DFT results

| Crystal | Case | Functional | Remark | Energy of the proposed path's top above the separately adsorbed products [eV] |
|---|---|---|---|---|
| reaction Mo((CH3)3CN)* → Mo* + (CH3)3CN* on Mo(110) precovered with 10.7 O per nm² | cell cross-section 1.12 nm^2 | optB88-vdW//rev-vdW-DF2 | the same calculation in rev-vdW-DF2 missed its lab check on clean surfaces' barriers; the layer has a lower arrangement that the search missed; the layer rearranges into a higher form than its reference, and a lower one may exist; no saddle, and the path may rise further | 0.79 |
| the reaction Si2H6* → SiH3SiH2* + H* on Si-terminated C54-TiSi2(111) precovered with 4.4 CH3CH(CH3)O per nm² | 1.36 nm² cell | rev-vdW-DF2 | this method missed its lab check on clean surfaces' barriers; the surface itself rearranges; the layer rearranges into a higher form than its reference, and a lower one may exist; an adsorbed state may be short-lived; the layer has a lower arrangement that the search missed; counts from the reactant's rearranged layer; the top may be too high, as its layer is in a higher form than the reactant's; the search may have missed a lower arrangement of the layer; the barrier may be far too high, as the top wasn't joined to the reactant; no saddle, as the path falls straight to the products; further bonds break past the saddle | 0.56 |
| reaction Ru(CH3C(O)CHC(CH2)O)(acac)(CO)2* → Ru(acac)(CO)2* + CH3C(O)CHC(CH2)O* on Ru(0001) precovered with 15.7 Si per nm² | 1.59 nm² cell, acac: acetylacetonate | rev-vdW-DF2 | this method missed its lab check on clean surfaces' barriers; the search may have missed a lower arrangement of the layer; the barrier may be far too high, as the top wasn't joined to the reactant; no saddle, as the path falls straight to the products; further bonds break past the saddle | 2.44 |
| reaction CuCl* → Cu* + Cl* on Al-terminated θ-CuAl2(001) precovered with 21.9 Cu per nm² | cell cross-section 1.46 nm^2 | r2SCAN+rVV10//rev-vdW-DF2 | the same calculation in rev-vdW-DF2 missed its lab check on clean surfaces' barriers; the surface itself rearranges; the layer rearranges into a lower form than its reference; the layer has a lower arrangement that the search missed; the layer is metastable; no saddle was found on the path; a reactant or product has no intact minimum; the top lies below the separated reactants or products | -0.40 |